Calculated properties

InGaZnO₄ (amorphous, low density, 5.53 g/cm³), O atom (bonded to 2 In, 1 Ga and 1 Zn; 3.49 Å from the defect) at an O vacancy holding one H (charge +1; as H on metal; the missing O was bonded to 3 In and 1 Ga; nearest metals Ga at 1.9 Å, In at 2.2 Å, In at 2.4 Å, In at 2.6 Å and Zn at 3.3 Å) | r2SCAN (remark: not checked against measurements; a learned potential made the glass; includes a lasting rearrangement of the glass; without the cell's charged background, about 0.2 eV higher per unit of positive charge; with the core hole its sign may differ) | O 1s binding energy shift without final-state effects, relative to the O average in the defect-free film 0.21 eV | O 1s BE shift (initial state only, same atom, defective minus pristine) -0.12 eV
amorphous oxide with a metal composition of In:Ga:Zn = 4:2:3, O atom (bonded to 1 Ga and 3 Zn; 3.93 Å from the defect) at an O vacancy holding two H (charge +2; as one H on metal and a hydroxyl; the missing O was bonded to 2 In and 2 Ga; nearest metals Ga at 1.8 Å, Ga at 2.2 Å, In at 2.4 Å, In at 2.5 Å and Zn at 3.5 Å) | r2SCAN (remark: not checked against measurements; a learned potential made the glass; without the cell's charged background, about 0.2 eV higher per unit of positive charge; with the core hole its sign may differ) | O 1s binding energy shift without final-state effects, relative to the O average in the defect-free film 0.29 eV | O 1s BE shift (initial state only, same atom, defective minus pristine) 0.17 eV
a-In-Ga-O (cation ratio In:Ga = 1:2), O atom (of a hydroxyl; neighbours In at 2.13 Å (which has 6 O), In at 2.17 Å (6 O); H at 0.980 Å; 0.98 Å from the defect) at interstitial H (charge +1; as a hydroxyl; nearest metals Ga at 2.4 Å, In at 2.5 Å, Ga at 2.6 Å, In at 2.7 Å and Ga at 2.8 Å) | r2SCAN (remark: not checked against measurements; a learned potential made the glass; without the cell's charged background, about 0.2 eV higher per unit of positive charge; with the core hole its sign may differ) | O 1s binding energy shift without final-state effects, relative to the O average in the defect-free film 0.10 eV | O 1s BE shift (initial state only, same atom, defective minus pristine) 0.48 eV
a-In-Zn-O (cation ratio In:Zn = 1:2), O atom (bonded to 1 In and 3 Zn; 2.83 Å from the defect) at an O vacancy holding one H (charge +1; as H on metal; the missing O was bonded to 2 In and 2 Zn; nearest metals Zn at 2.0 Å, Zn at 2.1 Å, In at 2.1 Å, In at 2.4 Å and Zn at 3.4 Å) | r2SCAN (remark: not checked against measurements; a learned potential made the glass; without the cell's charged background, about 0.2 eV higher per unit of positive charge; with the core hole its sign may differ) | O 1s binding energy shift without final-state effects, relative to the O average in the defect-free film 0.49 eV | O 1s BE shift (initial state only, same atom, defective minus pristine) 0.07 eV
amorphous-phase Ga₂O₃, O atom (bonded to 3 Ga; 3.39 Å from the defect) (the lower in shift of 2 such) at an O vacancy (charge 0; the missing O was bonded to 3 Ga; nearest metals Ga at 1.7 Å, Ga at 1.9 Å, Ga at 3.1 Å, Ga at 3.2 Å and Ga at 3.7 Å) | r2SCAN (remark: not checked against measurements; a learned potential made the glass; includes a lasting rearrangement of the glass; with the core hole its sign may differ) | O 1s binding energy shift without final-state effects, relative to the O average in the defect-free film -0.45 eV | O 1s BE shift (initial state only, same atom, defective minus pristine) 0.08 eV
amorphous oxide with a metal composition of In:Ga:Zn = 2:1:2, O atom (bonded to 1 In and 3 Zn; 3.65 Å from the defect) at an O vacancy (charge +2; the missing O was bonded to 2 In and 2 Zn; nearest metals In at 2.4 Å, Zn at 2.7 Å, In at 2.8 Å, Zn at 3.2 Å and In at 3.6 Å) | r2SCAN (remark: not checked against measurements; a learned potential made the glass; includes a lasting rearrangement of the glass; without the cell's charged background, about 0.2 eV higher per unit of positive charge; with the core hole its sign may differ) | O 1s binding energy shift without final-state effects, relative to the O average in the defect-free film 0.11 eV | O 1s BE shift (initial state only, same atom, defective minus pristine) 0.29 eV
a-In-Zn-O (cation ratio In:Zn = 1:5), O atom (bonded to 1 In and 3 Zn; 2.84 Å from the defect) at interstitial H (charge +1; as a hydroxyl; nearest metals Zn at 2.3 Å, Zn at 2.4 Å, Zn at 2.4 Å, Zn at 2.5 Å and Zn at 2.9 Å) | r2SCAN (remark: not checked against measurements; a learned potential made the glass; includes a lasting rearrangement of the glass; without the cell's charged background, about 0.2 eV higher per unit of positive charge; with the core hole its sign may differ) | O 1s binding energy shift without final-state effects, relative to the O average in the defect-free film 0.12 eV | O 1s BE shift (initial state only, same atom, defective minus pristine) -0.52 eV